DFT results

At the PET-OMAD-S+D3(BJ) (machine-learned potential) level, MoSTe in R3m (under biaxial strain of +2% in the (0001) plane) shows an energy difference ΔE with respect to the unstrained lattice of 12.07 meV atom⁻¹ and a mean in-plane normal stress in the tension-positive convention of 4.907 GPa.
At the r²SCAN level, TiAg2BeS4 in I-42m (under uniaxial strain of -3% in the [100] direction) shows an energy difference ΔE with respect to the unstrained lattice of 2.098 meV atom⁻¹ and a uniaxial stress (tension positive) of -1.064 GPa.
At the r²SCAN+D3(BJ)-ATM level, RaSnO3 in Pm-3m shows a computed band gap of 1.2 eV.
According to PBEsol, Pb2RuSrO6 in R-3 has a formation enthalpy of -1.5 eV per atom.
At the PET-MAD-S 1.6 (machine-learned potential) level, Ga2Pt2ScMg in P-3m1 shows a formation enthalpy of -0.9 eV per atom.
According to SevenNet-l3i5 (machine-learned potential), YAgSe2 in C2/m (+1% biaxial strain in the (010) plane) has an energy difference ΔE with respect to the unstrained lattice of 1.148 meV atom⁻¹ and a mean in-plane normal stress in the tension-positive convention of 0.679 GPa.
At the rVV10 level, Y2LaF3At6 in Cm shows a bulk modulus of 30 GPa.
According to PET-MAD-S 1.6+D3(BJ) (machine-learned potential), Cd5Hg3S8 in P3m1 (remark: without LO-TO splitting) has a highest-frequency Γ mode without LO–TO splitting of 302 cm⁻¹.